Ga6 Nb1 Sc5 (space group C2/m) by r2SCAN → elastic constant (C46) 9.9 GPa
TiVB4 (space group P6/mmm) by r2SCAN → elastic constant (C11) 692 GPa, elastic constant (C12) 97.9 GPa, elastic constant (C13) 114 GPa, elastic constant (C33) 487 GPa, elastic constant (C44) 256 GPa
KNa3WO5 (space group C2/m) by r2SCAN → elastic constant (C44) 13.2 GPa, elastic constant (C55) 33.6 GPa, elastic constant (C66) 49.1 GPa, elastic constant (C15) 1.3 GPa, elastic constant (C25) -1.1 GPa, elastic constant (C35) 0.4 GPa
Ca1 O5 Ti2 (space group Pbam) by r2SCAN → elastic constant (C11) 166 GPa, elastic constant (C12) 99.0 GPa, elastic constant (C13) 92.8 GPa, elastic constant (C22) 295 GPa, elastic constant (C23) 95.7 GPa, elastic constant (C33) 295 GPa